When Mo₂IrNi [P4/mmm, No. 123] is calculated with DFT-PBEsol, the resistivity ρ at 300 K is 13.1 μΩ·cm.
We ran DFT (r2SCAN) on Ta₂AlB [P6₃/mmc, No. 194] and found that its resistivity ρ at 300 K is 12.2 μΩ·cm.
When Ti₂InSi [P4/mmm, No. 123] is calculated with DFT-PBEsol, the resistivity ρ at 300 K is 27.2 μΩ·cm.
We ran DFT-PBEsol on CaPtAuIn [R3m] (on the lattice of SrPtAuIn) and found that its resistivity ρ at 300 K is 24.4 μΩ·cm.
We ran DFT-PBEsol on RhCuAl6 [P4/mmm] and found that its resistivity ρ at 300 K is 17.1 μΩ·cm.
When Ru3Rh [Pmm2] is calculated with DFT-PBEsol, the resistivity ρ at 300 K is 8.6 μΩ·cm.
We ran DFT-PBEsol on Ba₂MgAl₇ [P4̄m2, No. 115] (lattice fixed to that of Ba₂ZnAl₇) and found that its resistivity ρ at 300 K is 23.5 μΩ·cm.
When V₃W₅ [Im3̄m, No. 229] is calculated with DFT-PBEsol, the resistivity ρ at 300 K is 4.3 μΩ·cm.
We ran DFT-PBEsol on GaAl₅N₅P [P3m1, No. 156] (remark: doubtful) and found that its resistivity ρ at 300 K is 329.4 μΩ·cm.
When Nb3VGa2C2 [P3m1] is calculated with DFT (r2SCAN), the resistivity ρ at 300 K is 28.6 μΩ·cm.
When ScZrSnN [P6̄m2, No. 187] is calculated with DFT-PBEsol, the resistivity ρ at 300 K is 23.5 μΩ·cm.
We ran DFT-PBEsol on InCu4Sn [F-43m] (on the lattice of AgCu4Sn) and found that its resistivity ρ at 300 K is 6.9 μΩ·cm.
When Mg₇Ga [Fm3̄m, No. 225] is calculated with DFT (r2SCAN), the resistivity ρ at 300 K is 7.3 μΩ·cm.
We ran DFT-PBEsol on Au₇Rh [Fm3̄m, No. 225] and found that its resistivity ρ at 300 K is 11.8 μΩ·cm.
We ran DFT-PBEsol on LiRhGa₂ [Fm3̄m, No. 225] (remark: doubtful: two programs disagree under PBEsol) and found that its resistivity ρ at 300 K is 16.3 μΩ·cm.
We ran DFT-PBEsol on VIr3 [P63/mmc] and found that its resistivity ρ at 300 K is 11.6 μΩ·cm.